Computed values

HSEsol gives In substituting for Ga in Ti3MoGa2 [P4/mmm] (1 in 8) a near-Fermi-level density of states (DOS, window half-width ≈ 0.4 eV) of 0.417 states/eV per atom.
optB88-vdW gives the (110) surface of MgPtPdAl [F-43m] (8.7 Å film) a vacuum work function of 4.29 eV.
DFT-PBEsol gives Nb2WSiGe [Pmc21] a longitudinal wave velocity of the polycrystalline aggregate of 6.089 km s⁻¹, an aggregate shear-wave velocity V_S of 3.416 km s⁻¹ and a Debye temperature derived from elastic moduli of 454.1 K.
HISS predicts that the (001) surface of monoclinic GeO2 [P21/c] (9.6 Å film) has a computed band gap of 5.08 eV. When bulk GeO2 (rutile, P42/mnm) is measured, the band gap is 4.68 eV.
HSE06+D3(BJ) predicts that Hg substituting for In in Bi2Te3-type indium(III) telluride (1 of 14 replaced) has a near-Fermi-level density of states (DOS, window half-width ≈ 0.4 eV) of 0.226 states/eV per atom.
DFT-PBEsol predicts that BaSrPdAg [C2] has a Debye temperature derived from elastic moduli of 173.2 K.
DFT (LDA) predicts that a neutral missing Hf atom (15-fold site) in Hf3Co [Cmcm] (supercell size: 24 atoms, chemical potential limit: Co-rich) (remark: doubtful: it includes the strain energy of another functional's geometry) has a ΔE_f of 3.13 eV.
PET-MAD-S 1.6 (machine-learned potential) gives neutral Au on the Ge site (4-fold site) in Ba2Au5Ge3 [P-4m2] (30-atom supercell, elemental reference states) a ΔE_f of -0.62 eV.